Computed values

crystal & symmetry & system & theory & remark & result & experiment \\
\hline
Nd3CuGeS7 & P6_3, No. 173 & T/K = 300 & r2SCAN & - & frequency ω at which the normalized cumulative κ_L reaches 50% 39 cm-1; frequency ω at which the normalized cumulative κ_L reaches 90% 75 cm-1 & - \\
T-yttrium tantalate & - & - & r2SCAN & without LO-TO splitting & highest Γ-point phonon frequency 818 cm-1 & YTaO4 (M fergusonite (monoclinic)): highest zone-centre phonon 825 cm⁻¹ (Raman-active modes only, Raman spectroscopy) \\
SrScSi4N7 & P6_3mc, No. 186 & T/K = 600 & r2SCAN & - & cubic anharmonicity of the forces at classical thermal amplitudes as a percentage of the harmonic term 17; percent 4-phonon contribution to τ⁻¹ of heat-carrying phonons 13; off-diagonal contribution to lattice thermal conductivity in percent 11 & - \\
Ag2Al2Te3S & C2, No. 5 & conduction electrons & r2SCAN + spin-orbit coupling & - & absolute Seebeck coefficient S(T = 900 K) at doping level N = 1e+18 cm⁻³ -433 μV/K; absolute Seebeck coefficient S(T = 900 K) at doping level N = 1e+19 cm⁻³ -243 μV/K; absolute Seebeck coefficient S(T = 900 K) at doping level N = 1e+20 cm⁻³ -109 μV/K & - \\
cubic magnesium peroxide & - & - & r2SCAN & The zero-point shift is larger than 1.5 eV, far beyond any that we have tested, so it's doubtful & slope of E_g(T) at room temperature from lattice expansion alone -0.10 meV/K; ΔE_g from zero-point lattice expansion -42 meV; thermal expansion (TE) correction to the static-lattice bandgap at room temperature -57 meV & - \\
LaYO2(O2) & Cm & electrons & HSE06 + spin-orbit coupling & - & absolute Seebeck coefficient S(T = 300 K) at doping level N = 1e+18 cm⁻³ -593 μV/K; absolute Seebeck coefficient S(T = 300 K) at doping level N = 1e+19 cm⁻³ -398 μV/K; absolute Seebeck coefficient S(T = 300 K) at doping level N = 1e+20 cm⁻³ -223 μV/K; absolute Seebeck coefficient S(T = 300 K) at doping level N = 1e+21 cm⁻³ -105 μV/K & - \\
YSb5O12 & R-3m & - & r2SCAN & - & phonon free energy at 50 K 68 meV per atom; phonon free energy at 100 K 66 meV per atom; phonon free energy at 200 K 56 meV per atom; phonon free energy at 298 K 38 meV per atom; phonon free energy at 600 K -51 meV per atom; phonon free energy at 1000 K -224 meV per atom & - \\
Ba2HfZrN4 & P4mm, No. 99 & - & r2SCAN & - & maximum e_33 over all directions 0.15 C/m²; maximum longitudinal piezoelectric strain constant 1.1 pC/N; highest piezoelectric d constant for shear deformation 1.0 pC/N; magnitude of the hydrostatic piezoelectric strain constant 1.0 pC/N; maximum longitudinal g coefficient 5.9 mV m/N; largest squared thickness coupling factor 0.1 % & - \\
silver copper sulfide & Cmcm, No. 63 & - & HSE06 + spin-orbit coupling & - & 600 K intrinsic carrier concentration 2.2e+15 cm⁻³; 900 K intrinsic carrier concentration 1.3e+17 cm⁻³ & - \\
ordered Ba0.75Sr0.25S & Cmmm, No. 65 & T/K = 600 & r2SCAN+rVV10 & - & lattice thermal conductivity 2.6 W m⁻¹ K⁻¹; isotope-pure lattice thermal conductivity (LTC) 2.6 W m⁻¹ K⁻¹; polycrystalline lattice thermal conductivity (100 nm grain size) 1.6 W m⁻¹ K⁻¹; lattice contribution to the thermal diffusivity 2.0 mm²/s; heat capacity at constant volume (C_v) 1.31 MJ/(m³ K); specific-heat-weighted anharmonic phonon linewidth in percent of frequency 5.5 & - \\
AlSiSe & R-3m, No. 166 & - & r2SCAN+rVV10 and r2SCAN & - & average longitudinal optical (LO) phonon energy 41 meV & - \\
BiSbTe2S & R3m, No. 160 & - & r2SCAN + spin-orbit coupling & The undoped crystal's own electrons and holes change the coefficient by 10 μV/K or more up to 10¹⁸ per cm³ at 300 K, up to 10¹⁹ at 600 K and up to 10²⁰ at 900 K, and the second set's often at heavier doping and lower temperature too. Those values, of which some even have their sign reversed, hang on the gap, and on giving electrons and holes the same relaxation time. r2SCAN usually makes a gap too narrow. HSE06 gives these bands a gap of 0.05 eV & 300 K intrinsic carrier concentration 2.6e+17 cm⁻³; 600 K intrinsic carrier concentration 2.7e+18 cm⁻³; 900 K intrinsic carrier concentration 1.2e+19 cm⁻³ & - \\
AgAl3As2Se2 & P-4m2, No. 115 & - & r2SCAN & - & average frequency weighted by the Ag partial VDOS 72 cm-1; average frequency weighted by the Al partial VDOS 302 cm-1; average frequency weighted by the As partial VDOS 179 cm-1; average frequency weighted by the Se partial VDOS 148 cm-1 & - \\
Na4PuO4(OH)3·2H2O & P-1, No. 2 & - & HSE06 & - & electronic part of the relative permittivity (ε_el) 2.46; refractive index n 1.57; birefringence Δn 0.056; normal-incidence reflectivity from ε_∞ 0.049; electronic polarizability volume 17.8 Å³ per formula unit & - \\
LiMg4Ru2H13 & P6_3/mmc, No. 194 & - & r2SCAN & - & calculated electronic band gap 3.5 eV & - \\
YTiSbO6 & P312 & - & r2SCAN & without LO-TO splitting & highest Γ-point phonon frequency 689 cm-1 & - \\
BaSb3 & C2/m, No. 12 & positive charge carriers (holes) & r2SCAN + spin-orbit coupling & The undoped crystal's own electrons and holes change the coefficient by 10 μV/K or more up to 10²⁰ per cm³ at 300 K, up to 10²⁰ at 600 K and up to 10²¹ at 900 K, and the second set's often at heavier doping and lower temperature too. Those values, of which some even have their sign reversed, hang on the overlap, and on giving electrons and holes the same relaxation time. r2SCAN can close a real gap. HSE06 gives these bands no gap & absolute Seebeck coefficient S(T = 900 K) at doping level N = 1e+18 cm⁻³ -12 μV/K; absolute Seebeck coefficient S(T = 900 K) at doping level N = 1e+19 cm⁻³ -11 μV/K; absolute Seebeck coefficient S(T = 900 K) at doping level N = 1e+20 cm⁻³ -7 μV/K; absolute Seebeck coefficient S(T = 900 K) at doping level N = 1e+21 cm⁻³ 9 μV/K & - \\
SrAg2SnS4 & I222, No. 23 & - & r2SCAN & - & average frequency weighted by the Ag partial VDOS 76 cm-1; average frequency weighted by the Sr partial VDOS 79 cm-1; average frequency weighted by the Sn partial VDOS 146 cm-1; average frequency weighted by the S partial VDOS 220 cm-1 & - \\
Pt6Si5 & P21/m & - & r2SCAN & - & single-axis rms displacement u_rms (Pt, 298 K) 0.074 Å; single-axis rms displacement u_rms (Si, 298 K) 0.081 Å & - \\
SrCaGa4O8 & Imm2, No. 44 & conduction electrons & HSE06 + spin-orbit coupling & - & peak thermoelectric power factor per relaxation time at room temperature 2.5 ×10¹⁰ W/(m K² s); peak thermoelectric power factor per relaxation time at 600 K 7.0 ×10¹⁰ W/(m K² s); peak thermoelectric power factor per relaxation time at 900 K 13 ×10¹⁰ W/(m K² s) & - \\
Cd4OS3 & Pmn2_1, No. 31 & - & r2SCAN & signs depend on the cell's orientation & piezoelectric stress coefficient e15 0.27 C/m²; piezoelectric stress coefficient e24 0.27 C/m²; piezoelectric stress coefficient e31 0.30 C/m²; piezoelectric stress coefficient e32 0.32 C/m²; piezoelectric stress coefficient e33 -0.65 C/m² & - \\
CuAlSiSe4 & I-4 & - & r2SCAN & - & 11 component of the elastic stiffness tensor in Voigt notation 69.1 GPa; 12 component of the elastic stiffness tensor in Voigt notation 23.0 GPa; 13 component of the elastic stiffness tensor in Voigt notation 40.4 GPa; 33 component of the elastic stiffness tensor in Voigt notation 72.1 GPa; 44 component of the elastic stiffness tensor in Voigt notation 40.5 GPa; 66 component of the elastic stiffness tensor in Voigt notation 29.6 GPa & - \\
CuZnCr4S8 & F-43m, No. 216 & T/K = 600 & r2SCAN & metallic, and in good metals electrons carry most of the heat; the lattice part leaves out scattering by electrons, so may be too high & lattice thermal conductivity 7.2 W m⁻¹ K⁻¹; isotope-pure lattice thermal conductivity (LTC) 7.3 W m⁻¹ K⁻¹; polycrystalline lattice thermal conductivity (100 nm grain size) 4.1 W m⁻¹ K⁻¹; lattice contribution to the thermal diffusivity 3.1 mm²/s; heat capacity at constant volume (C_v) 2.30 MJ/(m³ K); specific-heat-weighted anharmonic phonon linewidth in percent of frequency 2.0 & - \\
thallium jarosite (TlFe3(SO4)2(OH)6) & - & - & r2SCAN+U and HSE06 & - & wavenumber ν̃ of the most intense IR line 988 cm-1; integrated molar absorption coefficient of the strongest IR band 3890 km/mol; infrared intensity sum 21479 km/mol; max. polar LO freq. 3635 cm-1 & - \\